Calculated properties

- CH3 adlayer on the Mo(111) surface, 1.2 nm² cell: RPBE//rev-vdW-DF2 E_ads per adsorbate at 0.8 nm⁻² (average, negative = bound) -1.88 eV, E_ads per adsorbate at 3.3 nm⁻² (average, negative = bound) -1.90 eV, E_ads per adsorbate at 5.8 nm⁻² (average, negative = bound) -1.87 eV, E_ads per adsorbate at 7.5 nm⁻² (average, negative = bound) -1.79 eV, E_ads per adsorbate at 9.2 nm⁻² (average, negative = bound) -1.59 eV, E_ads per adsorbate at 10.0 nm⁻² (average, negative = bound) -1.45 eV
- LuSi (Cmcm), interstitial Si: DFT-r2SCAN (remark: not checked against measurements) migration volume along b 9.9 Å^3, Vineyard attempt frequency along b 4.3 THz, unstable-mode frequency (magnitude) at the saddle point for diffusion along the b axis 1.9 THz